compound & symmetry & system & functional & remark & result \\
\hline
β-Si3N4(0001) with 6.0 F and 6.0 NH per nm² & - & etch step (*N)SiF3 + HCl(g) → *NH + SiClF3(g) (HCl breaking the last Si-N back bond; once the site has reacted with 2 HF), 1.50 nm² cell & rev-vdW-DF2//r2SCAN+rVV10 & r2SCAN+rVV10 missed its lab check on barriers & activation energy from the adsorbed state 1.25 eV; TS energy relative to isolated reactants 0.99 eV; reverse barrier from the adsorbed products 1.56 eV \\
monoclinic HfO2(-111) after chlorination, with terminal and bridging Cl densities of 2.3 and 6.9 per nm² & - & one impact of a neutral 15 eV Ar atom, 0° incidence, aimed 0.1 Å from the midpoint of the widest opening between the uppermost atoms, line of flight 0.14 Å from an O atom lying 0.6 Å beneath the top and 1.89 Å from a Hf atom lying 0.1 Å beneath the top, T_slab = 0 K, at the force maximum on the projectile & DFT (r2SCAN) & not checked against measurements; one trajectory, not a mean & potential energy change ΔE_pot from the resting slab and far-off projectile 8.71 eV \\
SiI2N(CH3)2(ads) → N(CH3)2(ads) + SiI2(ads) on mixed-terminated (Si/Ti) Ti5Si3(0001) & - & - & harmonic transition-state theory on r2SCAN+rVV10//rev-vdW-DF2 & the same calculation in rev-vdW-DF2 missed its lab check on barriers; run without spin, with rev-vdW-DF2's change with spin added; the program warned about an electronic state & log10 of the rate constant of the forward reaction in s⁻¹ at 200 °C -1.0; log10 of the rate constant of the forward reaction in s⁻¹ at 300 °C 1.6; log10 of the rate constant of the forward reaction in s⁻¹ at 400 °C 3.4; log10(k_rev/s⁻¹) at 300 °C, per site at unit coverages -1.1 \\
gaseous BiMe3 & - & name: trimethylbismuth & binary-encounter-Bethe (BEB) theory on G0W0 levels//ωB97X-D3(BJ) & not checked against measurements & total electron impact ionisation cross-section at 10 eV 0.338 Å²; total electron impact ionisation cross-section at 12 eV 1.42 Å²; total electron impact ionisation cross-section at 15 eV 3.30 Å²; total electron impact ionisation cross-section at 20 eV 7.01 Å²; total electron impact ionisation cross-section at 30 eV 11.8 Å²; total electron impact ionisation cross-section at 50 eV 15.1 Å² \\
gas-phase ligand exchange Sc(MeCp)3 + AlCl3 → Sc(MeCp)2Cl + Al(MeCp)Cl2 & - & - & ωB97X-D3(BJ) & - & ΔSTS (298 K, 1 bar, singlet, step 1 of 2, vs. separated reactants) -186.0 J/(mol K); zero-point energy contribution to the transition-state enthalpy relative to the separated reactants (singlet pathway, step 1 of 2) 2.1 kJ mol⁻¹ \\
amorphous ternary oxide containing gallium and zinc in a mole ratio of 1 to 5 & - & Zn atom (bonded to 4 O; 2.55 Å from the defect) at an O vacancy (charge +2; the missing O was bonded to 4 Zn; nearest metals Zn at 2.1 Å, Zn at 2.4 Å, Zn at 2.6 Å, Zn at 3.0 Å and Ga at 3.2 Å) & DFT (r2SCAN) & not checked against measurements; a learned potential made the glass; includes a lasting rearrangement of the glass; without the cell's charged background, about 0.2 eV higher per unit of positive charge; with the core hole its sign may differ & initial-state chemical shift of the Zn 1s binding energy from its mean in the defect-free film 0.27 eV; change in the atom's initial-state Zn 1s binding energy on introducing the defect 0.80 eV \\
amorphous phase of In-Ga-Zn-O with 4:1:1 cation stoichiometry & - & In atom (bonded to 6 O; 2.97 Å from the defect) (the lower in coupling of 2 such) at interstitial H (charge -1; as a hydroxyl; nearest metals Zn at 2.4 Å, In at 2.5 Å, Zn at 2.7 Å, In at 2.8 Å and In at 3.0 Å) & HSE06 on r2SCAN geometries & such values missed their lab check, which had only other elements; a learned potential made the glass; it may ionize in a larger cell; metals trap two of the electrons, and in HSE06 such forms are almost never as stable as charge +1 & ¹¹⁵In quadrupolar coupling constant C_Q -163 MHz \\
amorphous phase of In-Ga-Zn-O with 1:4:1 cation stoichiometry & - & O atom (bonded to 2 Ga and 1 Zn; 3.00 Å from the defect) at interstitial H (charge +1; as a hydroxyl; nearest metals Ga at 2.4 Å, Ga at 2.4 Å, Ga at 2.7 Å, In at 3.1 Å and Ga at 3.1 Å) & HSE06 on r2SCAN geometries & such values missed their lab check; a learned potential made the glass & ¹⁷O QCC (C_Q) 5.85 MHz \\
first transition state in the aqueous cleavage of the Si-C bond of Si(OH)3-CH2F (a cluster model of a low-k film, as made or after a plasma) by OH⁻ & - & 3 further explicit waters, etchant at 1 mol/L, associative path; at this point: Si-O forms & B3LYP-D4/C-PCM & - & internuclear distance of the scissile Si–C bond to the leaving group 1.893 angstrom; magnitude of the imaginary vibrational frequency 163 cm⁻¹; Si-O distance (forming bond) 2.386 angstrom; ∠(forming bond, bond to LG) 78 degrees \\
sixfold-coordinated site on GaF3(01-12) & - & reaction Ga(C2H5)* + F* + Zn(C2H5)2(g) → Ga(C2H5)2* + ZnF(C2H5)(g) at a top Ga atom (originally bonded to 6 F), 2.01 nm² slab cell & r2SCAN+rVV10 & not checked against measurements; a state may be metastable & ΔE_uptake of the ligand 1.49 eV \\
gas-phase dissociative ionization e⁻ + MnCp(CO)2(PH3) → MnCp(CO)2 + PH3⁺ + 2 e⁻ & - & - & B2GP-PLYP-D3(BJ)//ωB97X-D3(BJ) & not checked against measurements; the double hybrid and the other functionals disagree; a ground state's spin is unsure; spin-contaminated & 0 K thermochemical limit for the reaction 12.48 eV \\
diamond-cubic Ge & Fd-3m & B on Ge's site next to a vacancy of Ge, net spin 1 μB at charge -2 and 0 μB at charge -3 & HISS & the pair isn't bound at some charges; such values missed their lab check & vertical photoluminescence energy for electron capture at charge -2 0.07 eV; E_opt (vertical), electron photoionization to the conduction band from charge -3 0.35 eV; Eem^vert (h⁺ capture, initial q = -3) 0.72 eV; optical ionization energy (vertical) for hole detrapping from charge -2 1.00 eV \\
gaseous WO2I2 & - & - & ωB97X-D3(BJ) & - & permanent dipole moment 2.46 D \\
one W adatom on strained Ag(111) (εxx = εyy = +3%) & - & - & r2SCAN+rVV10 & this method missed its lab check on metal adatoms & adatom adsorption energy, E_ads = E(slab+atom) − E(slab) − E(atom) -2.395 eV \\
bare θ-TaN(0001), ending in Ta & - & ordered monolayer of the thiol C4H10S (R-SH → RS* + ½ H2, R = butyl), 3.84 molecules per nm², 2 per cell & rev-vdW-DF2 & this kind of calculation missed its lab check & film thickness from the topmost atom of the uncoated substrate to the topmost atom of the monolayer, ignoring hydrogen 5.5 angstrom \\
Rh(111) with no preadsorbed species & - & band of the C-H stretch of CH bonded to two C and Rh (the lower in wavenumber of 2 such; one mode per cell) at the reacting site before the step C5H5* + H* → CpH (earlier: CpH dissociates at a bond to H), 1.0 nm² per periodic cell & rev-vdW-DF2 & - & average length of the stretching bonds 1.097 angstrom \\
amorphous phase of In-Ga-Zn-O with 3:1:1 cation stoichiometry & - & O atom (bonded to 3 In and 1 Zn; 3.03 Å from the defect) at an O vacancy (charge 0; the missing O was bonded to 4 In; nearest metals In at 1.9 Å, In at 2.3 Å, In at 2.6 Å, In at 2.6 Å and In at 2.8 Å) & HSE06 on r2SCAN geometries & such values missed their lab check; a learned potential made the glass; it may ionize in a larger cell & ¹⁷O QCC (C_Q) -1.27 MHz \\
amorphous phase of In-Ga-Zn-O with 2:3:1 cation stoichiometry & - & Ga atom (bonded to 4 O; to 5 O without the defect; 2.37 Å from the defect) at an O vacancy (charge +2; the missing O was bonded to 2 In and 2 Ga; nearest metals Ga at 2.1 Å, In at 2.3 Å, Ga at 2.4 Å, In at 2.7 Å and Ga at 3.3 Å) & DFT (r2SCAN) & not checked against measurements; a learned potential made the glass; without the cell's charged background, about 0.2 eV higher per unit of positive charge; with the core hole its sign may differ & initial-state chemical shift of the Ga 1s binding energy from its mean in the defect-free film 0.12 eV; change in the atom's initial-state Ga 1s binding energy on introducing the defect 0.36 eV \\
gaseous ZnCl(OAc) & - & name: (acetato)chlorozinc & binary-encounter-Bethe (BEB) theory on G0W0 levels//ωB97X-D3(BJ) & not checked against measurements & total electron impact ionisation cross-section at 100 eV 13.1 Å²; total electron impact ionisation cross-section at 200 eV 11.3 Å²; total electron impact ionisation cross-section at 500 eV 7.26 Å²; total electron impact ionisation cross-section at 1000 eV 4.61 Å² \\
a-InGaZnO4 at a low density of 4.75 g/cm³ & - & O atom (of a hydroxyl; neighbours Ga at 1.87 Å (which has 4 O), In at 2.19 Å (6 O), In at 2.60 Å (5 O); H at 0.993 Å; 0.99 Å from the defect) at interstitial H (charge +1; as a hydroxyl; nearest metals Ga at 2.3 Å, Ga at 2.6 Å, In at 2.7 Å, Ga at 2.9 Å and Ga at 3.1 Å) & r2SCAN with a full core hole & such values missed their lab check; a learned potential made the glass; includes a lasting rearrangement of the glass & change in oxygen K-edge X-ray absorption onset energy from that of the same atom without the defect 1.56 eV; O K-edge absorption centroid shift relative to the same atom without the defect 1.07 eV \\
SiH2CH3 adsorbate on Si-terminated Mo3Si(110) bearing 17.7 Mo atoms nm⁻² & - & slab cell with a surface area of 1.35 nm² & optB88-vdW//rev-vdW-DF2 & the same calculation in rev-vdW-DF2 missed its lab check on clean surfaces; an adsorbed state may be short-lived & formation energy referenced to gas-phase CH4, SiH4 and H2 -1.66 eV; shift in adsorption energy vs. the clean surface (positive if weaker) -0.76 eV \\
single interstitial W atom in a-LaAlO3 & - & defect charge +5, EF at mid-gap, mean over cells (lowest-energy site in each) & DD-PBE0 on r2SCAN geometries & not checked against measurements; a learned potential made the glass & solution energy relative to a free W atom -6.88 eV \\
polar orthorhombic (Pca21) Hf0.5Zr0.5O2 with Al on 12.5% of the cation sites and W on 6.25% of the cation sites & - & stress-free, one quasi-random Hf13Zr13Al4W2O64 cell, uniform polarization reversal with oxygen crossing the cation planes, through Pbcm & r2SCAN+rVV10 & this method missed its lab check; real films switch at far lower fields & Ec,int from the path's maximum slope, forward direction 15.6 MV/cm; intrinsic coercive field from the maximum slope of the switching path, backward 15.5 MV/cm \\
bare (0001)-oriented titanium surface & - & Hf atom (in Cl2Hf; bonded to 2 Cl, and to 5 Ti of the surface) of reacted HfCl4 (split into Cl2Hf (on Ti) and 2 × Cl (on Ti)), coverage 0.84 × 10¹⁴ cm⁻² & r2SCAN ΔSCF on r2SCAN+rVV10 geometries & its lab check passed, but had no case like this; its calibration, in a metal, may not carry over; other products may be lower; less sure for a transition metal in a compound & Hf 4f7/2 binding energy (referenced to the Fermi level, calibrated to one measured line) 14.70 eV \\